Computed values

## Ga₂O₃ (Immm, no. 71), (001) surface
DFT (r2SCAN) results
surface energy: 0.87 J/m2

## LiBaAs (P-6m2, no. 187), (20-21) surface
DFT (r2SCAN) results
remark: may be polar
surface energy: 0.64 J/m2

## Ti₃BO (Pnma, no. 62), (101) surface
DFT-PBEsol results
surface energy: 2.61 J/m2

## ZnGeSb₂ (Pna2₁, no. 33), (001) surface
r2SCAN+rVV10 results
surface energy: 0.69 J/m2

## NiAs-type CrTe, (20-21) surface
DFT (r2SCAN) results
surface energy: 0.49 J/m2

## HfTi₁₀MnB₂₄ (Cmmm, no. 65), (001) surface
DFT (r2SCAN) results
surface energy: 3.56 J/m2

## Ti₅MnSb₃ (P6₃/mcm, no. 193), (21-30) surface
DFT (r2SCAN) results
surface energy: 1.26 J/m2

## Ni₂Pd₄CuAu (P4/mmm, no. 123), (201) surface
DFT (r2SCAN) results
surface energy: 1.39 J/m2

## Ti₄CrFeC₄H₂ (P4mm, no. 99), (112) surface
DFT-PBEsol results
surface energy: 2.27 J/m2

## Li₂Pd₂H (Cmce, no. 64), (111) surface
DFT-PBEsol results
surface energy: 1.17 J/m2

## SrBeSi5 (Cmc21), (111) surface
DFT (r2SCAN) results
surface energy: 1.02 J/m2

## C18H16N4S2 (P21/c), (101) surface
r2SCAN+rVV10 results
surface energy: 0.12 J/m2